Computed values

formula; space group; case; functional; remark; result
amorphous In-Ga-Zn oxide (In:Ga:Zn = 2:2:1); -; "H atom (of a hydroxyl; nearest O at 0.986 and 1.78 Å; its O has In at 2.08 Å (which has 5 O), In at 2.26 Å (6 O), In at 2.59 Å (5 O)) at interstitial H (charge -1; as a hydroxyl; nearest metals In at 2.6 Å, In at 2.6 Å, In at 2.7 Å, Ga at 2.8 Å and In at 2.8 Å)"; HSE06 on r2SCAN geometries; "such values missed their lab check, which had only other elements; a learned potential made the glass; it may ionize in a larger cell; metals trap two of the electrons, and in HSE06 such forms are almost never as stable as charge +1"; "quadrupole coupling C_Q of ²H 0.230 MHz; field-gradient asymmetry η 0.06"
gaseous Rh(C2Me2); -; name: (2-butyne)rhodium; ωB97M-V//ωB97X-D3(BJ); not checked against measurements; adiabatic electron affinity 0.32 eV
H₂S/Si(100)-p(2×2), clean surface with buckled dimers; -; molecular adsorption, coverage 0.85 nm⁻²; RPBE-D3//r2SCAN+rVV10; "the same calculation in r2SCAN+rVV10 missed its lab check; at best metastable, as a reacted form is lower in r2SCAN+rVV10"; adsorption energy (negative if bound) -0.86 eV
(Mg, Ti)-codoped w-Al₀.₆₇Sc₀.₃₃N with Mg on 2.08% and Ti on 2.08% of cation sites; -; cell and ions relaxed to zero stress, single Al₃₀Sc₁₆TiMgN₄₈ SQS cell; DFT (LDA); the same calculation in r2SCAN+rVV10 missed its lab check; electromechanical coupling kt² 29.3 %
orthorhombic titanium disilicide; Cmcm; off-center H on the Si site, 4c Si position, closest atom Si at 2.51 Å; RPBE + defect scattering theory; not checked against measurements; residual resistivity in the dilute limit (averaged over directions) 34.1 μΩ cm per at.%
amorphous oxide with a metal composition of In:Ga:Zn = 5:1:6; -; "Zn atom (bonded to 4 O and 1 H; to 5 O without the defect; 1.87 Å from the defect) at interstitial H (charge -1; as H on metal; nearest metals In at 1.9 Å, Zn at 1.9 Å, Zn at 2.4 Å, In at 2.5 Å and Ga at 3.2 Å)"; DFT-r2SCAN; "such values missed their lab check; a learned potential made the glass; usually not the lowest form at this charge"; "quadrupole coupling C_Q of ⁶⁷Zn -21.2 MHz; field-gradient asymmetry η 0.86"
amorphous form of InGaZnO₄; -; "In atom (neighbours O at 2.14, 2.16, 2.18, 2.19, 2.23 and 2.27 Å; nearest metal Zn at 3.08 Å; 6.01 Å from the defect) at an O vacancy (charge +1; the missing O was bonded to 2 In, 1 Ga and 1 Zn; nearest metals Zn at 2.2 Å, In at 2.3 Å, In at 2.3 Å, Ga at 2.5 Å and Zn at 3.3 Å)"; DFT-r2SCAN; "a learned potential made the glass; the structure isn't a minimum in HSE06; it may ionize in a larger cell; this form is never the stable one in HSE06"; "net s spin on the atom (in its PAW sphere) 0.003 electrons; net p spin on the atom (in its PAW sphere) 0.001 electrons; net d spin on the atom (in its PAW sphere) 0.000 electrons"
W/Pt(111) (single adatom); -; unreacted with the surface; DFT-PBEsol; the same calculation in r2SCAN+rVV10 missed its lab check; binding energy against the free atom (positive if bound) 7.06 eV
A7 P; R-3m; r2SCAN structure; LAK + Boltzmann transport with a constant relaxation time; "the same calculation in r2SCAN missed its lab check on Hall coefficients for a constant mean free path; without dispersion, so weakly bound layers or chains may lie too far apart; the mean Hall coefficient's sign depends on the scattering that is assumed"; "ordinary weak-field Hall coefficient at 295 K (negative if electron-like) (field along a) 40.8 ×10⁻¹⁰ m³/C; ordinary weak-field Hall coefficient at 295 K (negative if electron-like) (field along c) 10.0 ×10⁻¹⁰ m³/C; ordinary weak-field Hall coefficient at 295 K (negative if electron-like) (averaged over directions) 30.5 ×10⁻¹⁰ m³/C"
transition state in the aqueous cleavage of the Si-Si bond of SiH2-Si on an edge of a ten-atom cage cut from silicon and capped with H, as on a (100) face (a cluster model of silicon) by HF; -; "3 further explicit waters, etchant at 1 mol/L, direct path with no adduct; at this point: Si-F forms, Si-Si breaks and 3 H transfers"; B3LYP-D4/C-PCM; -; "Si-Si distance (bond to the leaving group) 3.451 Å; magnitude of the imaginary frequency 865 cm-1; Si-F distance (forming bond) 1.657 Å; angle between the forming bond and the bond to the leaving group 170 degrees"
hydrolytic cleavage of the indium–nitrogen bond of the InN model compound In(OH)F(H₂O)-NHIn(OH)₂(H₂O) by H2O in an aqueous medium; -; hydrolysis in pure H₂O, 3 explicit waters in addition to the reactants; ωB97M-V/SMD//B3LYP-D4; "this method missed its lab check; includes the metal's uptake of water; the metal may hold too few waters; forms with a further bridge, which can be much lower, were left out"; "Gibbs energy of the reactant complex relative to the separated reactants (25 °C) -32.7 kJ/mol; Gibbs energy of the transition state relative to the separated reactants (In-N breaks, 25 °C) 34.9 kJ/mol; Gibbs energy of the product complex relative to the separated reactants (25 °C) -48.4 kJ/mol"
tetragonal LuNi₂Si₂; I4/mmm; -; DFT-PBEsol; not checked against measurements; "electron-phonon coupling constant λ 0.398; transport electron-phonon coupling constant λ_tr (along a) 0.438; transport electron-phonon coupling constant λ_tr (along c) 0.447; logarithmic average phonon energy ω_log 19.7 meV"
amorphous hydrogenated carbon (a-C:H) containing 36 at.% hydrogen (C₉₆H₅₄ model); -; one HF molecule; r2SCAN+rVV10; "not checked against measurements; the glass is a bond-switching model"; "solution energy at the lowest site (from the free gas, negative if bound, median over 5 cells) -0.60 eV; solution energy at the lowest site with zero-point energy (from the free gas, negative if bound, median over 5 cells) -0.54 eV"
asymmetric 45.0° grain boundary (4 -4 1)/(-1 -14 10) (Σ99) in fcc Ir; -; -; DFT-PBEsol; not checked against measurements; grain boundary energy 2.12 J/m²
bare RuAl (110) substrate; -; "O atom (bonded to 2 Al and 2 Ru of the surface; one of 2 alike) of reacted O2 (split into 2 × O (on Al and Ru)), 1.00 nm⁻² coverage"; PBEsol ΔSCF on r2SCAN+rVV10 geometries; "not checked against measurements; other products may be lower"; core-level O 1s binding-energy shift (relative to O bonded to 2 H in gaseous H2O, after adding the adsorbate-free surface's work function) -5.15 eV
hydroxylated monoclinic HfO2(-111), with 2.3 terminal OH and 2.3 bridging OH per nm²; -; Mo atom (bonded to 2 O and 2 Cl, and to 2 O of the surface) of intact adsorbed MoO2Cl2, coverage 0.76 per nm²; HSE06 ΔSCF on r2SCAN+rVV10 geometries; "its lab check passed, but had no case like this; its calibration, in a metal, may not carry over; less sure, as electrons probably drifted into a level that the hole pulls down; functionals disagree widely; less sure for a transition metal in a compound"; core-level Mo 3d5/2 binding energy (from the vacuum level of the adsorbate-free surface, calibrated to one measured line) 238.32 eV
SiO2 on 4H-SiC(11-20); -; "Si atom (bonded to 3 O at 1.62 to 1.64 Å and 1 C at 1.80 Å; bonded to the added C; 2.7 Å into the amorphous SiO2 from the interface) at interstitial C (charge -1; spin moment 1 μB; 4.5 Å into the amorphous SiO2 from the interface) in a stack"; HSE06 ΔSCF; "atoms' shifts narrowly missed their lab check; one small model of the interface; the mean of any spin-split line; the frozen core made Si's shifts 12% too large in test molecules"; core-level Si 2p binding-energy shift (relative to the same atom without the defect) -1.72 eV
zinc-blende SiGe; F-43m; B on Ge's site next to P on Ge's site, an ordered alloy, charge 0, atom: Si with 1 B at 2.09 Å, 1 P at 2.42 Å and 2 Ge at 2.44 Å, 2.1 Å from the defect; PBEsol ΔSCF on r2SCAN geometries; "such values missed their lab check; one k-point can split like atoms by about 0.3 eV; the frozen core may make Si's shifts 10 to 20% too large"; core-level Si 2p binding-energy shift (relative to the perfect crystal) 0.49 eV
F-doped SnO₂ (P42/mnm, 1.04% of O sites substituted, 5.7×10²⁰ cm⁻³); -; neutral dopants arranged periodically, fixed undoped r2SCAN cell, without spin-orbit interaction; DFT-r2SCAN; not checked against measurements; dopant scattering potential for electrons (rms matrix element times cell volume, between states 0.57 Å⁻¹ apart and 1.07 eV from the band edge) 71 eV Å³
W solutes at the symmetric Σ11 (113)[1-10] tilt boundary in fcc Cu; -; substitutional at Cu site, 3.14 solute atoms/nm²; DFT-r2SCAN; -; "shortest W-Cu distance 2.55 Å; Bader charge of the W solute 0.58 e; expansion normal to the boundary, relative to the clean one 0.09 Å"
the gas-phase reaction Al(CH3CH(CH3)O)(CH3)2 + Si(CH3)(OSiH3)3 → Al(CH3)3 + Si(OSiH3)3(OCH(CH3)2); -; "second reactant: a molecular model of a methyl; surface modeled: a low-k organosilicate"; ωB97X-D3(BJ); -; "reaction entropy at 298 K and 1 bar -7.3 J/(mol K); zero-point contribution to the reaction enthalpy -3.9 kJ/mol"
cubic carbon; Fd-3m; (V_C + Hᵢ) complex, lowest-energy structure taken separately for each charge; DFT-HSE06; -; "relaxation volume (charge +1, Fermi level at the valence band top) 2.2 Å³; relaxation volume (charge +1, Fermi level at the conduction band bottom) 3.1 Å³; slope of the formation energy with tensile biaxial strain in the (001) plane (charge +1, Fermi level at the valence band top, minimum over orientations) -117 meV/%; slope of the formation energy with tensile biaxial strain in the (001) plane (charge +1, Fermi level at the valence band top, maximum over orientations) -114 meV/%; slope of the formation energy with tensile strain under uniaxial stress along [110] (charge +1, Fermi level at the valence band top, minimum over orientations) -111 meV/%; slope of the formation energy with tensile strain under uniaxial stress along [110] (charge +1, Fermi level at the valence band top, maximum over orientations) -5 meV/%"
amorphous Si3N4 with 4.3 NH2 and 4.3 NH per nm², carrying the product of Mo(PhEt)2 → Mo(PhEt)* + PhEt; -; reaction Mo(PhEt)* + H2 → Mo(H2)* + PhEt (with further changes of bonds, with the co-reactant's H-H bond parted), surface cell area 1.16 nm²; rev-vdW-DF2//r2SCAN+rVV10; "not checked against measurements; its edge-sharing tetrahedra may be unusually reactive; one patch of a glass that a learned potential made; other bonds change too; the precursor's own reaction is doubtful; the slab has a lower form"; "reaction energy (from the separated reactants to the adsorbed products) 0.29 eV; reaction energy (from the separated reactants to the separated products) 0.80 eV; desorption energy of the gaseous product 0.51 eV"
Pca2₁ Hf₀.₅Zr₀.₅O₂ with 6.25% Al on cation sites, compensated by vacancies on 1.56% of O sites; -; (111) epitaxial film, -2% biaxial strain, alloy modeled by one Hf₁₅Zr₁₅Al₂O₆₃ SQS; r2SCAN+rVV10; the polar phase is strongly distorted; "volume per cation site 32.99 Å³; mean polar displacement of the anions from their fluorite sites 0.170 Å; mean in-plane stress (positive if tensile) -4.0 GPa"